DFT results

W (tungsten) (Im-3m, #229), kink in the step along [1-11] on the (110) surface, mean value for the two types of kink, derived from non-reconstructed (13 11 -4) and (11 7 -2) vicinal faces with a kink every 9.1 and 7.3 Å and 9.3 and 8.7 Å wide terraces, respectively
functional: r2SCAN+rVV10 on rescaled PBEsol geometries
remark: this method missed its lab check
kink creation energy: 471 meV
average distance between independent, thermally generated kinks as estimated at 25 °C: 1.3e+07 nm
average distance between independent, thermally generated kinks as estimated at 200 °C: 14000 nm
average distance between independent, thermally generated kinks as estimated at 400 °C: 460 nm

Co (Fm-3m), kink in the A step (close-packed, with a square microfacet) on the (111) surface, unreconstructed, from the vicinal (659) surface with kinks 8.6 Å apart and terraces 8.1 Å wide
functional: RPBE on rescaled PBEsol geometries
remark: the same calculation in r2SCAN+rVV10 missed its lab check
kink creation energy: 147 meV
average distance between independent, thermally generated kinks as estimated at 25 °C: 37 nm
average distance between independent, thermally generated kinks as estimated at 200 °C: 4.7 nm
average distance between independent, thermally generated kinks as estimated at 400 °C: 1.8 nm

Ir (iridium) (Fm-3m, #225), kink in the A step (close-packed, with a square microfacet) on the (111) surface, non-reconstructed (659) vicinal model, 9.5 Å between kinks, 8.9 Å terraces
functional: RPBE on rescaled PBEsol geometries
remark: the same calculation in r2SCAN+rVV10 missed its lab check; not converged with the slab's thickness or the k-mesh
kink creation energy: 229 meV
average distance between independent, thermally generated kinks as estimated at 25 °C: 1000 nm
average distance between independent, thermally generated kinks as estimated at 200 °C: 37 nm
average distance between independent, thermally generated kinks as estimated at 400 °C: 7.3 nm